Calculated properties

Calculations on the (11-20) hexagonal SnIn surface (space group P-6m2) (14.6 Å film) with DFT (LDA) (remark: doubtful: it includes the strain energy of another functional's geometry) yield a surface energy σ of 0.6 J/m2.
With HSE12s, we obtain for the (110) tetragonal PdCoLaSb2 surface (space group P4/nmm) (4.5 Å film) (remark: doubtful: it includes the strain energy of another functional's geometry) a surface energy σ of 1.0 J/m2.
Calculations on the (010) monoclinic CdMg2Te3 surface (space group Cc) (6.8 Å film) with hybrid DFT (HSE06) yield a surface energy σ of 0.3 J/m2.
With DFT (LDA), we obtain for the (100) tetragonal MnSrSi surface (space group P4/nmm) (7.9 Å film) (remark: doubtful: it includes the strain energy of another functional's geometry) a surface energy σ of 1.1 J/m2.
With SevenNet-0 (machine-learned potential), we obtain for the (110) monoclinic Nb2Sr2O7 surface (space group C2/m) (16.9 Å film) a surface energy σ of 0.5 J/m2.
Calculations on the (10-10) hexagonal AlTaTi surface (space group P6_3/mmc) (11.8 Å film) with EAM (force field) yield a surface energy σ of 1.3 J/m2.
Calculations on the (110) cubic Mo2VNb surface (space group Fm-3m) (8.8 Å film) with DFT (r2SCAN) yield a surface energy σ of 2.7 J/m2.
With hybrid DFT (HSE06), we obtain for the (110) orthorhombic PtMoTi3 surface (space group Cmcm) (8.5 Å film) (remark: doubtful: it includes the strain energy of another functional's geometry) a surface energy σ of 2.6 J/m2.
With DFT (LDA), we obtain for the (101) tetragonal Al5Cu surface (space group P4/mmm) (5.4 Å film) (remark: doubtful: it includes the strain energy of another functional's geometry) a surface energy σ of 1.2 J/m2.
Calculations on the (101) surface of CaIr2Zn4 (space group I4/mmm) (4.1 Å film) with DFT (r2SCAN) yield a surface energy σ of 1.4 J/m2.
With PET-OMAD-S (machine-learned potential), we obtain for the (100) surface of Ag9Cu (space group C2/m) (9.9 Å film) a surface energy σ of 1.2 J/m2.
With r2SCAN+SOC, we obtain for the (010) surface of La2AgF8 (space group C2/m) (16.9 Å film) (remark: doubtful: it includes the strain energy of another functional's geometry) a surface energy σ of 0.5 J/m2.
Calculations on the (010) surface of SrCaAuAl (space group Amm2) (8.7 Å film) with DFT (r2SCAN) yield a surface energy σ of 0.7 J/m2.
With hybrid DFT (HSE06), we obtain for the (11-20) rhombohedral GaZn2Ag surface (space group R3m) (4.4 Å film) (remark: doubtful: it includes the strain energy of another functional's geometry) a surface energy σ of 0.7 J/m2.
With MACE-MPA-0+D3(BJ) (machine-learned potential), we obtain for the (100) tetragonal ordered InAs0.2Sb0.8 surface (space group I-4) (5.1 Å film) a surface energy σ of 0.7 J/m2.
Calculations on the (11-20) hexagonal RhSrAs surface (space group P6_3/mmc) (6.2 Å film) with DFT (PBEsol) yield a surface energy σ of 1.1 J/m2.
Calculations on the (110) surface of Ti2WNi (space group P4/mmm) (8.8 Å film) with MACE-MPA-0 (machine-learned potential) yield a surface energy σ of 2.1 J/m2.
With hybrid DFT (HSE06), we obtain for the (110) surface of HfTiAuCu (space group P4mm) (4.6 Å film) (remark: doubtful: it includes the strain energy of another functional's geometry) a surface energy σ of 1.8 J/m2.
Calculations on the (110) tetragonal MoWGe2Si2 surface (space group P4/mmm) (9.2 Å film) with DFT (PBEsol) yield a surface energy σ of 2.2 J/m2.
Calculations on the (001) cubic RuSeTe surface (space group P2_13) (12.3 Å film) with HISS (remark: doubtful: it includes the strain energy of another functional's geometry) yield a surface energy σ of 1.0 J/m2.
Calculations on the (100) orthorhombic InAuPd3 surface (space group Cmcm) (9.2 Å film) with r2SCAN+SOC (remark: doubtful: it includes the strain energy of another functional's geometry) yield a surface energy σ of 1.3 J/m2.
With TM, we obtain for the (100) surface of WPtAu (space group P4/nmm) (6.9 Å film) (remark: doubtful: it includes the strain energy of another functional's geometry) a surface energy σ of 2.7 J/m2.
Calculations on the (11-20) trigonal GaNiTlF6 surface (space group P312) (10.4 Å film) with PET-OMat-S (machine-learned potential) yield a surface energy σ of 0.4 J/m2.
With hybrid DFT (HSE06), we obtain for the (101) surface of rutile SnO2 (space group P42/mnm) (10.7 Å film) a surface energy σ of 1.6 J/m2.
Calculations on the (10-10) hexagonal TiHfGe surface (space group P-62m) (18.2 Å film) with DFT (r2SCAN) yield a surface energy σ of 2.4 J/m2.
With hybrid DFT (HSE06), we obtain for the (11-20) surface of BeHgZn2S4 (space group R3m) (9.4 Å film) a surface energy σ of 0.2 J/m2.
Calculations on the (001) orthorhombic RhLaGe2 surface (space group Cmcm) (8.7 Å film) with hybrid DFT (HSE06) (remark: doubtful: it includes the strain energy of another functional's geometry) yield a surface energy σ of 1.2 J/m2.
Calculations on the (10-10) surface of TaPd3 (space group P63/mmc) (14.2 Å film) with HSE03 (remark: doubtful: it includes the strain energy of another functional's geometry) yield a surface energy σ of 1.7 J/m2.
Calculations on the (10-11) hexagonal AlTi3 surface (space group P6_3/mmc) (10.1 Å film) with DFT (PBEsol) yield a surface energy σ of 2.3 J/m2.
With r2SCAN+rVV10, we obtain for the (110) tetragonal MnMoSc2 surface (space group P4mm) (4.3 Å film) a surface energy σ of 1.8 J/m2.
With r2SCAN+D3(BJ)-ATM, we obtain for the (110) tetragonal Pd3NbMg2 surface (space group P4/mmm) (10.3 Å film) a surface energy σ of 1.8 J/m2.
With PET-OMat-S (machine-learned potential), we obtain for the (11-20) trigonal ordered Sc0.5Al0.5N surface (space group P3m1) (8.3 Å film) a surface energy σ of 1.4 J/m2.